First-principles data

MnOSe [Pnma] (at 300 K) was studied in r2SCAN+rVV10, where its frequency ω at which the normalized cumulative κ_L reaches 50% equals 67 cm⁻¹ and its frequency ω at which the normalized cumulative κ_L reaches 90% equals 132 cm⁻¹.
AuGaS2 [Cc] (at T = 300 K) was studied in DFT-r2SCAN, where its frequency ω at which the normalized cumulative κ_L reaches 50% equals 29 cm⁻¹ and its frequency ω at which the normalized cumulative κ_L reaches 90% equals 91 cm⁻¹.
Within DFT-r2SCAN, dysprosia (Dy2O3) [P-3m1] (at T = 600 K) is found to have a frequency ω at which the normalized cumulative κ_L reaches 50% of 74 cm⁻¹ and a frequency ω at which the normalized cumulative κ_L reaches 90% of 387 cm⁻¹.
Within DFT-r2SCAN, Cd2GeSiP4 [I-4] (at T = 600 K) is found to have a frequency ω at which the normalized cumulative κ_L reaches 50% of 34 cm⁻¹ and a frequency ω at which the normalized cumulative κ_L reaches 90% of 74 cm⁻¹.